Simulation summary

diffusion of the pair of substitutional Zr and a vacancy on Si sites along the (114)[1-10] symmetric tilt grain boundary in C11b WSi2 by GGA-PBEsol (remark: not checked against measurements; may be too low, as the bulk's cell is small) -> E_seg relative to the same defect in bulk WSi2 (negative = bound) -4.43 eV
diffusion of the pair of substitutional Cl and a vacancy on Si sites along the coincidence interface of tetragonal WSi2(110) with Ti-terminated TiN(111), matched at 4:9 surface cells, rotated by 0.2°, TiN strained by 1.2% and 0.4% by r²SCAN (remark: this method missed its lab check; an idealized interface) -> E_seg relative to the same defect in bulk WSi2 (negative = bound) -2.47 eV